Calculated properties

- Ta₂WIr (space group Fm3̄m): r²SCAN electronic density of states near the Fermi level (within about 0.2 eV) 0.630 states/eV per atom, mean Fermi velocity ⟨v_F⟩ 4.784 10⁵ m/s
- Ti6CN5 (space group P-3m1): r2SCAN+SOC electronic density of states near the Fermi level (within about 0.4 eV) 0.374 states/eV per atom
- Ca₂HfZrSbP₃ (space group Pm), -1% biaxial strain in the (001) plane: r²SCAN electronic density of states near the Fermi level (within about 0.2 eV) 0.146 states/eV per atom, elastic strain energy 2.022 meV per atom, average in-plane stress (tensile positive) -1.438 GPa
- Li₂CdSiSe₂Te₂ (space group Fmm2): PET-MAD-S 1.6+D3(BJ) (machine-learned potential) compression modulus 34 GPa